Calculated properties

| formula | space group | functional | cell volume per atom [Å^3/atom] |
|---|---|---|---|
| Pa2FeSb4 | P-4m2 | r2SCAN+rVV10 | 25 |